Computed values

* Ni3Sn-type Ni3In, Rh dopant on an In site, 1 out of 6: BLYP (remark: doubtful: it includes the strain energy of another functional's geometry) energy of substitution 0.30 eV
* ordered PtS0.5SeTe0.5 [Pm], P dopant on a Te site (site 2 of 2), 1 out of 4: HSE06+D3(BJ) energy of substitution 0.30 eV
* CrO2F2 [P21/c], Nb substituting for Cr, 1 in 8: rVV10 (remark: doubtful: this method may have relaxed the cell to another structure than the given one) energy of substitution -1.04 eV
* Bi2 Pt1 Sr6 [P-62m], Hf dopant on a Sr site (11-fold site), 1 out of 18: vdW-DF2 (remark: doubtful: it includes the strain energy of another functional's geometry) energy of substitution 2.80 eV
* Ta4Pt5Ge5 [P1], Si substituting for Ge (9-fold site), 1 in 10: GGA-PBEsol (remark: doubtful: it relaxed to a cell whose proportions differ from the given one's by over 8%) energy of substitution -0.20 eV
* HfZr3Sb2As2 [P3m1], Ge substituting for As (next to 6 Zr), 1 in 8: r2SCAN meta-GGA energy of substitution 0.93 eV
* C8 Hf3 Nb1 Ta4 [P2/m], Bi dopant on a Ta site (site 1 of 3), 1 out of 8: HSE06 hybrid DFT (remark: doubtful: it includes the strain energy of another functional's geometry) energy of substitution 8.14 eV
* Ag2 Mg13 [P-1], In dopant on an Ag site, 1 out of 6: OFR2 (remark: doubtful: it includes the strain energy of another functional's geometry) energy of substitution 0.19 eV
* Al1 B1 P2 [Pmn21], Zn dopant on an Al site, 1 out of 8: GGA-PBEsol energy of substitution 0.61 eV
* C54 TiSi2 [Fddd], Mg substituting for Ti, 1 in 12: r2SCAN meta-GGA energy of substitution 3.10 eV
* Al2 B1 In1 P4 [R3m], Si dopant on an Al site (site 1 of 2), 1 out of 8: GGA-PBEsol energy of substitution 1.21 eV
* Mn1 O4 Ti1 [P21/c], P dopant on an O site (next to 1 Mn and 2 Ti), 1 out of 24: AM05 (remark: doubtful: it includes the strain energy of another functional's geometry) energy of substitution 4.70 eV